Calculated properties

2D heterostructure AlOCl/PtSe2 by r2SCAN+rVV10 with HSE06 band edges (remark: this method failed a lab check: barrier for holes) → hole barrier from the lower sheet into the upper 3.06 eV
2D heterostructure CdCl2/HfSe3 by r2SCAN+rVV10 with HSE06 band edges (remark: this method failed a lab check: barrier for holes) → hole barrier from the lower sheet into the upper 3.26 eV
2D heterostructure MoSi2N4/MoSe2 by r2SCAN+rVV10 with HSE06 band edges (remark: this method failed a lab check: barrier for holes) → hole barrier from the lower sheet into the upper 0.397 eV
SnSe2 on MoSe2 by r2SCAN+rVV10 with HSE06 band edges (remark: this method failed a lab check: barrier for holes) → hole barrier from the lower sheet into the upper 0.866 eV
2D heterostructure CH/GeSe by r2SCAN+rVV10 with HSE06 band edges (remark: this method failed a lab check: barrier for holes) → hole barrier from the lower sheet into the upper 0.477 eV
2D heterostructure LaOBr/GeI2 by r2SCAN+rVV10 with HSE06 band edges (remark: this method failed a lab check: barrier for holes) → hole barrier from the lower sheet into the upper 1.66 eV
2D heterostructure PtTe2/WSTe by r2SCAN+rVV10 with HSE06 band edges (remark: this method failed a lab check: barrier for holes) → hole barrier from the lower sheet into the upper -0.156 eV
2D heterostructure CH/MoSTe by r2SCAN+rVV10 with HSE06 band edges (remark: this method failed a lab check: barrier for holes) → hole barrier from the lower sheet into the upper 0.657 eV
2D heterostructure HfSe3/SnSe2 by r2SCAN+rVV10 with HSE06 band edges (remark: this method failed a lab check: barrier for holes) → hole barrier from the lower sheet into the upper -0.766 eV
2D heterostructure YOBr/MoTe2 by r2SCAN+rVV10 with HSE06 band edges (remark: this method failed a lab check: barrier for holes) → hole barrier from the lower sheet into the upper 2.98 eV
2D heterostructure HfSe3/WSi2N4 by r2SCAN+rVV10 with HSE06 band edges (remark: this method failed a lab check: barrier for holes) → hole barrier from the lower sheet into the upper 0.0281 eV
2D heterostructure CdI2/MoxW1−xTe2 (x = 0.75) by r2SCAN+rVV10 with HSE06 band edges (remark: this method failed a lab check: barrier for holes) → hole barrier from the lower sheet into the upper 1.68 eV